Calculated properties

crystal	space group	system	functional	result
TiWMo2Si8	#123	neutral silicon vacancy (next to 1 Mo, 5 Si and 4 Ti), 48-atom host supercell	DFT (PBEsol)	average DOS within approximately ±0.4 eV of the Fermi level 0.305 states/eV per atom
Au4Cu2Zn3	C2/m	-	DFT (PBEsol)	average DOS within approximately ±0.2 eV of the Fermi level 0.274 states/eV per atom; polycrystalline shear modulus in the Voigt-Reuss-Hill approximation 30.12 GPa; Young's modulus (Voigt–Reuss–Hill average) 84.65 GPa; Poisson's ratio (Voigt–Reuss–Hill average) 0.405; polycrystalline longitudinal elastic wave velocity vl 3.684 km s⁻¹; polycrystalline shear wave velocity 1.469 km s⁻¹
BeCdSn2P4	#82	-	hybrid DFT (HSE06)	hole effective mass (harmonic mean over directions) 0.225 mₑ
WSn3S5Se3	#8	substitutional arsenic on the sulfur site (site 1 of 3), 1/10 substitution	HSE03	average DOS within approximately ±0.4 eV of the Fermi level 0.213 states/eV per atom